Simulation summary

Within r²SCAN, TaTi2Zn in P4/mmm (remark: metallic, and in good metals electrons carry most of the heat) is found to have a B/G ratio of 2.79, a longitudinal wave velocity of 4.58 km/s, a transverse wave speed cT of 2.26 km/s, a mean sound speed of 2.53 km/s, a Debye temperature (ΘD) of 295 K and a minimal lattice thermal conductivity (k_min) of 0.77 W/m·K.
Cr5Mo in Cmmm was studied in r²SCAN (remark: metallic, and in good metals electrons carry most of the heat), where its B/G ratio equals 1.08, its longitudinal wave velocity equals 6.19 km/s, its transverse wave speed cT equals 3.98 km/s, its mean sound speed equals 4.37 km/s, its Debye temperature (ΘD) equals 549 K and its minimal lattice thermal conductivity (k_min) equals 1.4 W/m·K.
Within r²SCAN, CS2V6 in C2/m (remark: metallic, and in good metals electrons carry most of the heat) is found to have a B/G ratio of 1.85, a longitudinal wave velocity of 7.83 km/s, a transverse wave speed cT of 4.38 km/s, a mean sound speed of 4.88 km/s, a Debye temperature (ΘD) of 638 K and a minimal lattice thermal conductivity (k_min) of 1.8 W/m·K.
Within r²SCAN, PtSSc2 in Cmcm (remark: metallic, and in good metals electrons carry most of the heat) is found to have a B/G ratio of 2.26, a longitudinal wave velocity of 5.07 km/s, a transverse wave speed cT of 2.67 km/s, a mean sound speed of 2.99 km/s, a Debye temperature (ΘD) of 336 K and a minimal lattice thermal conductivity (k_min) of 0.83 W/m·K.
Within r²SCAN, AsHf4InN2 in P-6m2 (remark: metallic, and in good metals electrons carry most of the heat) is found to have a B/G ratio of 1.63, a longitudinal wave velocity of 5.01 km/s, a transverse wave speed cT of 2.91 km/s, a mean sound speed of 3.23 km/s, a Debye temperature (ΘD) of 381 K and a minimal lattice thermal conductivity (k_min) of 0.95 W/m·K.
Within r2SCAN+U, CoCrLa2O6 in R-3 is found to have a B/G ratio of 1.96, a longitudinal wave velocity of 6.71 km/s, a transverse wave speed cT of 3.70 km/s, a mean sound speed of 4.12 km/s, a Debye temperature (ΘD) of 545 K and a minimal lattice thermal conductivity (k_min) of 1.5 W/m·K.
Within r²SCAN, Ba2HfIrO6 in Fm-3m (remark: metallic, and in good metals electrons carry most of the heat) is found to have a B/G ratio of 2.01, a longitudinal wave velocity of 5.82 km/s, a transverse wave speed cT of 3.18 km/s, a mean sound speed of 3.55 km/s, a Debye temperature (ΘD) of 442 K and a minimal lattice thermal conductivity (k_min) of 1.2 W/m·K.
Within r²SCAN, GaMg2Rh4Zr in P4/mmm (remark: metallic, and in good metals electrons carry most of the heat) is found to have a B/G ratio of 2.10, a longitudinal wave velocity of 5.62 km/s, a transverse wave speed cT of 3.03 km/s, a mean sound speed of 3.38 km/s, a Debye temperature (ΘD) of 409 K and a minimal lattice thermal conductivity (k_min) of 1.1 W/m·K.
Within r2SCAN+U, MoO5Y2 in Pnma is found to have a B/G ratio of 1.81, a longitudinal wave velocity of 7.31 km/s, a transverse wave speed cT of 4.13 km/s, a mean sound speed of 4.59 km/s, a Debye temperature (ΘD) of 608 K and a minimal lattice thermal conductivity (k_min) of 1.7 W/m·K.
Within r²SCAN, Y10Ge3Te3 in P-62m (remark: metallic, and in good metals electrons carry most of the heat) is found to have a B/G ratio of 1.68, a longitudinal wave velocity of 4.60 km/s, a transverse wave speed cT of 2.65 km/s, a mean sound speed of 2.94 km/s, a Debye temperature (ΘD) of 295 K and a minimal lattice thermal conductivity (k_min) of 0.63 W/m·K.
BTa4Te5 in C2/m was studied in r²SCAN (remark: metallic, and in good metals electrons carry most of the heat), where its B/G ratio equals 1.27, its longitudinal wave velocity equals 3.39 km/s, its transverse wave speed cT equals 2.10 km/s, its mean sound speed equals 2.32 km/s, its Debye temperature (ΘD) equals 242 K and its minimal lattice thermal conductivity (k_min) equals 0.52 W/m·K.
Within r²SCAN, GeRhTe in P2_1/c is found to have a B/G ratio of 1.60, a longitudinal wave velocity of 5.08 km/s, a transverse wave speed cT of 2.97 km/s, a mean sound speed of 3.29 km/s, a Debye temperature (ΘD) of 360 K and a minimal lattice thermal conductivity (k_min) of 0.83 W/m·K.
IrPdTi4 in P4/mmm was studied in r²SCAN (remark: metallic, and in good metals electrons carry most of the heat), where its B/G ratio equals 2.21, its longitudinal wave velocity equals 5.59 km/s, its transverse wave speed cT equals 2.97 km/s, its mean sound speed equals 3.32 km/s, its Debye temperature (ΘD) equals 395 K and its minimal lattice thermal conductivity (k_min) equals 1.0 W/m·K.
Within r²SCAN, AlPdTi6 in C2/m (remark: metallic, and in good metals electrons carry most of the heat) is found to have a B/G ratio of 2.41, a longitudinal wave velocity of 5.80 km/s, a transverse wave speed cT of 3.00 km/s, a mean sound speed of 3.36 km/s, a Debye temperature (ΘD) of 392 K and a minimal lattice thermal conductivity (k_min) of 1.0 W/m·K.
TiMn2P12 in C2/c was studied in r²SCAN, where its B/G ratio equals 1.17, its longitudinal wave velocity equals 8.33 km/s, its transverse wave speed cT equals 5.27 km/s, its mean sound speed equals 5.80 km/s, its Debye temperature (ΘD) equals 701 K and its minimal lattice thermal conductivity (k_min) equals 1.7 W/m·K.
Al2Au4MgSc in R-3m was studied in r²SCAN (remark: metallic, and in good metals electrons carry most of the heat), where its B/G ratio equals 4.32, its longitudinal wave velocity equals 3.76 km/s, its transverse wave speed cT equals 1.58 km/s, its mean sound speed equals 1.79 km/s, its Debye temperature (ΘD) equals 207 K and its minimal lattice thermal conductivity (k_min) equals 0.58 W/m·K.